Computed values

1. amorphous In-Zn-O with In:Zn = 1:2, O atom (bonded to 2 In and 2 Zn; 3.65 Å from the defect) at interstitial H (charge -1; as a hydroxyl; nearest metals Zn at 2.4 Å, Zn at 2.5 Å, In at 2.9 Å, Zn at 3.0 Å and In at 3.1 Å): HSE06 on r²SCAN geometries (remark: such values missed their lab check; a learned potential made the glass; it may ionize in a larger cell; metals trap two of the electrons, and in HSE06 such forms are almost never as stable as charge +1; includes a lasting rearrangement of the glass) C_Q(¹⁷O) -4.24 MHz
2. amorphous In-Ga-Zn-O (In:Ga:Zn = 1:2:1), O atom (bonded to 1 In, 1 Ga and 2 Zn; 3.86 Å from the defect) at interstitial H (charge +1; as a hydroxyl; nearest metals Ga at 2.5 Å, Ga at 2.5 Å, Zn at 2.9 Å, In at 3.0 Å and In at 4.0 Å): r2SCAN (remark: such values missed their lab check; a learned potential made the glass; includes a lasting rearrangement of the glass; the sign means little, as η is near 1) C_Q(¹⁷O) -3.49 MHz, asymmetry ηQ of the quadrupole coupling tensor 0.91
3. amorphous In-Zn-O with In:Zn = 5:1, O atom (bonded to 1 In and 3 Zn at 1.91 to 2.26 Å), defect-free quenched configuration #3: LAK on r²SCAN geometries (remark: such values missed their lab check; a learned potential made the glass) C_Q(¹⁷O) -2.66 MHz
4. InGaZnO₄ (amorphous, low density, 5.24 g/cm³), O atom (bonded to 2 Ga and 1 Zn; 2.77 Å from the defect) at an O vacancy (charge +2; the missing O was bonded to 1 In, 1 Ga and 1 Zn; nearest metals Zn at 1.8 Å, In at 2.3 Å, Ga at 2.5 Å, Ga at 3.5 Å and In at 4.0 Å): LAK on r²SCAN geometries (remark: such values missed their lab check; a learned potential made the glass; includes a lasting rearrangement of the glass) C_Q(¹⁷O) 4.71 MHz